Simulation summary

When gaseous MoO2(NH2)Cl is calculated with ωB97X-D3(BJ), the magnitude of the dipole moment is 3.86 D.
When gaseous Fe(dmbd)(CO)3 (name: tricarbonyl(2,3-dimethylbutadiene)iron) is calculated with ωB97M-V without VV10//ωB97X-D3(BJ), the permanent electric dipole moment is 2.42 D.
When gaseous W(NH2)Cl5 is calculated with ωB97X-D3(BJ), the magnitude of the dipole moment is 3.70 D.
We ran rev-vdW-DF2 on gaseous AgC8F3H10N2, the monomer of Ag3(C8H10F3N2)3 (C8H10F3N2 has SMILES CC(C)(C)c1cc(C(F)(F)F)[n-]n1) (from the crystal with space group P21/c, 4 formula units per primitive cell, an ordered model of a disordered crystal) and found that its dipole moment magnitude is 4.11 D.
We ran ωB97X-D3(BJ) on gaseous Nb(PH2)Cl4 and found that its magnitude of the dipole moment is 0.96 D.
We ran ωB97X-D3(BJ) on gaseous Mg(CH3)Cp and found that its magnitude of the dipole moment is 0.75 D.
When gaseous Mo(C2H5)(EtCp)2I is calculated with ωB97X-D3(BJ), the magnitude of the dipole moment is 6.27 D.
We ran rev-vdW-DF2 on gaseous Pr(diglyme)(hfac)3 (from the crystal with space group P21/c, 4 formula units per primitive cell, an ordered model of a disordered crystal) and found that its dipole moment magnitude is 8.97 D and its average Pr-O bond distance is 2.514 angstrom.
When gaseous Pt(cod)(Me)Br (from the P212121 crystal, 4 f.u. per primitive cell) is calculated with rev-vdW-DF2, the dipole moment magnitude is 6.20 D, the lowest harmonic vibrational frequency is 62 cm^-1, the average Pt-Br bond distance is 2.449 angstrom and the average Pt-C bond distance is 2.181 angstrom.
When gaseous Mo(CH3CH2O)F5 is calculated with ωB97X-D3(BJ), the magnitude of the dipole moment is 5.24 D.
We ran ωB97X-D3(BJ) on gaseous Ta(N(CH3)2)(CH3O)4 and found that its magnitude of the dipole moment is 0.07 D.
When gaseous WBr2Cl3 is calculated with ωB97X-D3(BJ), the magnitude of the dipole moment is 0.60 D.
When gaseous Sb(tBu)Cl2 (name: (tert-butyl)dichloroantimony) is calculated with ωB97M-V without VV10//ωB97X-D3(BJ), the permanent electric dipole moment is 3.27 D.
When gaseous PbC9H25NOSi2, the monomer of Pb2(hmds)2(OiPr)2 (from the crystal with space group P-1, 1 formula unit per primitive cell) is calculated with rev-vdW-DF2, the dipole moment magnitude is 2.70 D and the lowest harmonic vibrational frequency is 12 cm^-1.
We ran ωB97M-V without VV10//ωB97X-D3(BJ) on gaseous SeH(NiPr2) (name: (diisopropylamido)hydridoselenium) and found that its permanent electric dipole moment is 1.37 D.
When gaseous Sc(CH3C(O)O)Cl2 is calculated with ωB97X-D3(BJ), the magnitude of the dipole moment is 4.67 D.